{"formula": "LaMgY", "sg": "I4mm, #107", "xc": "BEEF-vdW", "energy of formation [eV per atom]": -0.05}
{"formula": "BaBiK", "sg": "F4̄3m, #216", "xc": "DFT (PBEsol)", "shear modulus (Hill average) [GPa]": 8.92, "Young's modulus (Hill average) [GPa]": 23.13, "elastic constant C11 [GPa]": 33.38, "elastic constant C12 [GPa]": 11.64, "elastic constant C44 [GPa]": 7.82, "highest zone-centre vibration of the computed cell [cm⁻¹]": 109.8}
{"formula": "HfPd₂Pt", "sg": "P4/mmm, #123", "xc": "PET-OMAD-S (machine-learned potential)", "elastic constant C44 [GPa]": 114.0, "Poisson's ratio (Hill average)": 0.286, "longitudinal speed of sound in a polycrystal [km/s]": 4.573, "transverse speed of sound in a polycrystal [km/s]": 2.501, "elastic Debye temperature [K]": 332.6}
{"formula": "MoNTi", "sg": "P4/nmm, #129", "xc": "AM05", "calculated band gap [eV]": 0.00}
{"formula": "RbTlCuAuI4", "sg": "C2", "case": "+1% uniaxial strain along [100]", "xc": "HSE12s", "volume [Å³ per atom]": 42.4}
{"formula": "AgBr₂ClPb", "sg": "Pm, #6", "xc": "DFT (PBEsol)", "mean distance from Cl to its nearest neighbour [Å]": 2.664}
{"formula": "AgBr₆LiTe", "sg": "R3, #146", "xc": "HSE06+D3", "density [g/cm³]": 4.500, "mean distance to the nearest neighbour [Å]": 2.727, "lattice constant a [Å]": 6.924, "lattice constant c [Å]": 19.25, "mean distance from Ag to its 6 nearest neighbours [Å]": 2.891, "mean distance from Li to its 6 nearest neighbours [Å]": 2.759}
{"formula": "Hf₃Se", "sg": "Cmcm, #63", "xc": "r2SCAN meta-GGA", "lowest optical phonon at the zone centre (negative if imaginary) [cm⁻¹]": 70.14}